First-principles data

Formula  Space group  Theory  F_vib(50 K) [meV per atom]  F_vib(100 K) [meV per atom]  F_vib(200 K) [meV per atom]  F_vib(298 K) [meV per atom]  F_vib(600 K) [meV per atom]  F_vib(1000 K) [meV per atom]
herzenbergite (tin monosulfide)  -  r2SCAN+rVV10  26  21  -3  -38  -188  -447
Cu2 In2 S1 Te3  C2  r2SCAN+rVV10  24  17  -8  -45  -202  -470
C1 F1 Mg1 O3 Rb1  P-62m  r²SCAN  84  81  69  49  -46  -224
Ca1 Cu1 F1 Te1  P4/nmm  r²SCAN  28  23  0.0  -33  -178  -430
Co3Al2Si3O12  Ia-3d  r2SCAN+U  86  85  79  66  -4  -150
MgHfN2  I41/amd  r²SCAN  68  67  59  44  -38  -202
Co4Ga3Al  P4/mmm  r²SCAN  40  38  26  3  -108  -314
W7MoSe16  P-6m2  r2SCAN+rVV10  35  32  16  -10  -134  -356
Cu1 In1 S1 Te1  Cc  r2SCAN+rVV10  27  22  -2  -36  -185  -441
AuBe5  F-43m  r²SCAN  75  74  66  52  -24  -180
B1 K3 P2  C2/c  r2SCAN+rVV10  40  35  13  -18  -157  -397
Au1 Cs1 P1 S2 Se1  C2/m  r2SCAN+rVV10  35  29  4  -30  -175  -427
Mg3V2O8 (magnesium orthovanadate)  R-3m  r²SCAN  78  77  71  59  -14  -164
Ca1 Mo1 O6 Sc2  P1  r2SCAN+U  66  65  58  43  -38  -201
Ba2 O5 Sc2  Pbam  r²SCAN  53  51  39  19  -83  -274
ordered Mg0.5Cd0.5S  P-4m2  r²SCAN  38  35  18  -10  -134  -357
cubic perovskite cesium calcium fluoride  Pm-3m  r²SCAN  35  31  12  -17  -149  -383
Co5PtS8  F-43m  r²SCAN  48  46  35  15  -87  -280
As1 Se3 Si1  R-3  r2SCAN+rVV10  33  27  5  -28  -170  -417
Bi2O2S (bismuth oxysulfide)  Pnnm  r²SCAN  39  34  13  -16  -149  -383
Re6 S11 Sr2  R-3c  r²SCAN  43  40  26  2  -111  -320
N2 S1 Th2  P-3m1  r²SCAN  50  47  33  11  -97  -298
O8 W3  Pbam  r2SCAN+U  72  70  62  47  -34  -197
monoclinic lanthanum tantalate  -  r²SCAN  62  60  49  30  -64  -245